First-principles data

L10 AuCu(110) surface [P4/mmm, #123], 6.1 Å thick film by PET-OMAD-S (machine-learned potential) → surface energy per unit area 1.44 J/m²
ScAlO3 perovskite [Pnma], Hf substituting for Sc, 1 in 8 by PBEsol (remark: doubtful) → total magnetic moment per cell 0.104 Bohr magnetons, largest local spin magnetic moment μ_spin 0.126 Bohr magnetons
CrB-type CaSi [Cmcm], (001) surface, 5.8 Å film by LDA → E_vac − E_F 3.68 eV
MgZn₄SSe₄ [Cm, #8], As on the Se site (site 3 of 4), 1-in-12 replacement by PW91 (remark: doubtful: the moment doesn't fit the electron count, so bands are partly filled on this k-mesh) → total magnetic moment per cell 0.571 Bohr magnetons, largest local spin magnetic moment μ_spin 0.132 Bohr magnetons
α-tungsten(VI) oxide [P4/nmm, #129], neutral O vacancy (next to 1 W), supercell of 32 atoms by RPBE (remark: doubtful) → total magnetic moment per cell 0.430 Bohr magnetons, largest local spin magnetic moment μ_spin 0.130 Bohr magnetons
β-silicon nitride(0001) surface [P6₃/m, #176], 7.3 Å thick film by PBE → nearest-neighbor distance averaged over all atoms 1.686 angstrom, film thickness (nucleus to nucleus) 6.419 angstrom, closest atom–atom distance 1.611 angstrom
cadmium indium sulfide [Ama2, #40] by PBEsol → ΔH_f -0.59 eV per atom
CoPtNi [I4mm], (110) surface, 5.6 Å film by EAM (force field) → surface energy per unit area 2.41 J/m²
SiGe [P3m1], Bi substituting for Ge (next to 4 Si), 1 in 16 by r²SCAN (remark: doubtful: it includes the strain energy of another functional's geometry) → ΔE_sub 1.83 eV
3C-silicon carbide [F4̄3m, #216], Al on the Si site, 1-in-16 replacement by PBEsol → calculated largest spacing between adjacent energy levels near the Fermi level 1.240 eV, calculated HOMO-LUMO gap 0.000 eV; vs experiment: undoped SiC (3C, F-43m): band gap 2.4 eV (indirect)
Sn₂SSe₂Te [P3m1, #156], neutral S vacancy, relative to the pure elements, supercell of 24 atoms by PET-OMAD-S (machine-learned potential) (remark: doubtful: it includes the strain energy of another functional's geometry) → ΔE_f 0.75 eV
Ti₂HfCN₂(010) surface [Immm, #71], 4.4 Å thick film by r²SCAN → E_vac − E_F 2.50 eV
zinc-blende boron phosphide(110) surface, 6.4 Å thick film by HSE06@PBE → conduction band minimum below the vacuum level 4.76 eV
Sn2SSe [R-3m], (11-20) surface, 6.2 Å film by PBEsol → nearest-neighbor distance averaged over all atoms 2.790 angstrom, film thickness (nucleus to nucleus) 3.952 angstrom, closest atom–atom distance 2.712 angstrom
chromium phosphide(112̄0) surface [P6₃/mmc, #194], 6.0 Å thick film by SevenNet-l3i5 (machine-learned potential) → surface energy per unit area 1.29 J/m²
Zr₃Ge₃N₈ [R3, #146], Hf on the Zr site, 1-in-6 replacement by PBEsol → lattice constant a 9.406 angstrom, lattice constant c 6.826 angstrom, average bond length at the dopant site (4 nearest neighbors) 2.096 angstrom, relative variation of the volume per atom -0.297 %
CoPdNi [I4mm, #107] by PET-OMat-S (machine-learned potential) → C44 109.5 GPa
Ga₈Se₇S [P3m1, #156], neutral Se vacancy (site 4 of 7), supercell of 48 atoms by PBE+D3(BJ) → average outward relaxation of the first-neighbor shell around the defect -0.379 angstrom, maximum host-atom displacement Δr_max 0.382 angstrom
FeB-type YNi [Pnma], (010) surface, 6.1 Å film by PBE → density of states within about 0.2 eV of the Fermi energy 0.657 states/eV per atom
ScTaO4 [Pc] by PBEsol → lattice constant a 5.011 angstrom, length of lattice vector b 5.074 angstrom, lattice constant c 5.141 angstrom
antimony triselenide [Pnma, #62], neutral Se vacancy (2-fold site), supercell of 40 atoms by PBE+D3(BJ) → average outward relaxation of the first-neighbor shell around the defect -0.217 angstrom, maximum host-atom displacement Δr_max 0.224 angstrom
BiSb₃SeTe₅ [Cm, #8] by PBE+D3(BJ) → ΔH_f -0.17 eV per atom
WMo₂(001) surface [Fmmm, #69], 20.2 Å thick film by rev-vdW-DF2 → surface energy per unit area 3.13 J/m²
SrCaTi₂O₆(100) surface [I4̄2m, #121], 5.5 Å thick film by PBE → conduction band minimum below the vacuum level 2.39 eV